We ran r²SCAN+rVV10 on a (0001) slab of rhombohedral Ir2Si3S3 (space group R-3, rhombohedral) and found that its ionization energy is 5.77 eV.
We ran r²SCAN+D4 on a (0001) slab of rhombohedral K2BaO2 (space group R-3m, rhombohedral) and found that its ionization energy is 1.28 eV.
When the (110) surface of Al2SiSe (space group I-42d) is calculated with r²SCAN, the ionization energy is 5.31 eV.
We ran r²SCAN+rVV10 on a (001) slab of monoclinic PaZr4Ti2MoSe16 (space group C2/m, monoclinic) and found that its ionization energy is 5.88 eV.
We ran r²SCAN+rVV10 on a (001) slab of orthorhombic Cs2NdCl5 (space group Pnma, orthorhombic) (remark: 4f levels left out) and found that its ionization energy is 6.75 eV.
When a (010) slab of orthorhombic Rb3CuSi4 (space group Pmmn, orthorhombic) is calculated with r²SCAN, the ionization energy is 1.03 eV.
When a (01-12) slab of rhombohedral LuCuO2 (space group R-3m, rhombohedral) is calculated with r²SCAN, the ionization energy is 4.71 eV.
We ran r²SCAN+D4 on the (11-20) surface of B3C26N3 (space group R3m) and found that its ionization energy is 5.59 eV.
When the (100) surface of CuCr2O7 (space group C2/c) is calculated with r²SCAN+U+rVV10, the ionization energy is 8.48 eV.
When the (0001) surface of SrCa2Te2I2 (space group R-3m) is calculated with r²SCAN, the ionization energy is 6.23 eV.
We ran r²SCAN+rVV10 on the (0001) surface of NaTlSr3O4 (space group R-3m) and found that its ionization energy is 5.46 eV.
When a (11-20) slab of rhombohedral ordered In0.5Ga0.25Al0.25N (space group R3m, rhombohedral) is calculated with r²SCAN+rVV10, the ionization energy is 5.28 eV.
We ran r²SCAN+U on a (010) slab of orthorhombic NdCuO3 (space group Pnma, orthorhombic) (remark: 4f levels left out) and found that its ionization energy is 5.64 eV.
We ran r²SCAN on a (110) slab of tetragonal ZnAu2GeO4 (space group I-42d, tetragonal) and found that its ionization energy is 6.13 eV.
We ran r²SCAN+rVV10 on a (100) slab of tetragonal Sr2MgWO6 and found that its ionization energy is 6.02 eV.
We ran r²SCAN+rVV10 on a (0001) slab of trigonal CsLa2SbS2 (space group P-3m1, trigonal) and found that its ionization energy is 0.88 eV.
When a (100) slab of monoclinic BiHgO2Cl (space group P2_1/m, monoclinic) is calculated with r²SCAN+rVV10, the ionization energy is 6.83 eV.
We ran r²SCAN+rVV10 on a (010) slab of orthorhombic Al5As3S3 (space group Pna2_1, orthorhombic) and found that its ionization energy is 6.19 eV.
When a (10-14) slab of rhombohedral CaVO2 (space group R-3m, rhombohedral) is calculated with r²SCAN+U, the ionization energy is 1.93 eV.
We ran r²SCAN on a (10-12) slab of trigonal InBO3 (space group P-31c, trigonal) and found that its ionization energy is 7.21 eV.
When the (010) surface of NaYMgMoO6 (space group Pc) is calculated with r²SCAN, the ionization energy is 6.79 eV.
We ran r²SCAN on a (110) slab of cubic Li3N (space group Pm-3n, cubic) and found that its ionization energy is 2.45 eV.
We ran r²SCAN+rVV10 on a (0001) slab of corundum-type Ga2O3 and found that its ionization energy is 7.04 eV.
We ran r²SCAN on the (110) surface of K2Sn2S5 (space group C2/c) and found that its ionization energy is 5.36 eV.
When a (010) slab of orthorhombic BaNiO2 (space group Cmcm, orthorhombic) (spin-unpolarized) is calculated with r²SCAN+rVV10, the ionization energy is 1.44 eV.
We ran r²SCAN+rVV10 on a (110) slab of orthorhombic RaB2O4 (space group Pnnm, orthorhombic) and found that its ionization energy is 6.08 eV.
When the (130) surface of Mg3V2O8 (space group Cmce) is calculated with r²SCAN+rVV10, the ionization energy is 7.67 eV.
When a (0001) slab of hexagonal TlBiS2 (space group P6_3/mmc, hexagonal) is calculated with r²SCAN, the ionization energy is 4.48 eV.
When the (10-14) surface of KGdO2 (space group R-3m) is calculated with r²SCAN+rVV10, the ionization energy is 3.77 eV.
When a (110) slab of tetragonal Ba4TiBi4 (space group P4_2/nmc, tetragonal) is calculated with r²SCAN+rVV10, the ionization energy is 3.29 eV.
When a (0001) slab of rhombohedral CsHfReN4 (space group R-3m, rhombohedral) is calculated with r²SCAN+rVV10, the ionization energy is 3.55 eV.
We ran r²SCAN on a (001) slab of tetragonal LiMgSn2Ta3WO16 (space group P-42_1m, tetragonal) and found that its ionization energy is 6.78 eV.